{"formula": "clean (100) face of silicon with p(2×2)-ordered buckled dimers", "case": "band of the antisymmetric C-H stretch of CH3 bonded to Si (6 modes per cell) at the reacting site after the step SiMe3(NMe2) → SiMe3* + NMe2*, supercell cross-section 1.2 nm²", "xc": "r²SCAN+rVV10", "remark": "the product may have lower forms", "mean length of the stretching bonds [Å]": 1.094, "Cartesian force constant between the bond's two atoms (along the bond) [eV/Å²]": 30.0}
{"formula": "orthorhombic rhodium silicide (Rh2Si)", "sg": "Pnma", "xc": "PBEsol + Boltzmann transport", "remark": "the same calculation in r2SCAN missed its lab check; the mean free path is too short for Boltzmann transport to be reliable", "electron mean free path at 295 K, as ρλ over the phonon-limited resistivity (along a) [nm]": 2.95, "electron mean free path at 295 K, as ρλ over the phonon-limited resistivity (along b) [nm]": 2.71, "electron mean free path at 295 K, as ρλ over the phonon-limited resistivity (along c) [nm]": 3.00, "current-weighted electron mean free path at 295 K (along a) [nm]": 3.46, "current-weighted electron mean free path at 295 K (along b) [nm]": 3.33, "current-weighted electron mean free path at 295 K (along c) [nm]": 3.57}
{"formula": "gaseous InMeBr2", "case": "name: dibromo(methyl)indium", "xc": "ωB97M-V//ωB97X-D3(BJ)", "In 5s share of the extra electron's orbital in the relaxed anion [%]": 31, "In 5p share of the extra electron's orbital in the relaxed anion [%]": 29, "Br 4p share of the extra electron's orbital in the relaxed anion [%]": 18, "C 2p share of the extra electron's orbital in the relaxed anion [%]": 10, "share of the extra electron's orbital in the relaxed anion that lies outside the free atoms' occupied shells [%]": 8, "root-mean-square radius of the extra electron's orbital in the relaxed anion [Å]": 2.2}
{"formula": "gaseous Ru(nacnac)2", "case": "nacnac: N,N'-dimethyl-2,4-pentanediiminato", "xc": "ωB97M(2)//PBE0-D3(BJ)", "remark": "a ground state's spin is unsure", "energy of the triplet relative to the singlet [kJ/mol]": 48.2}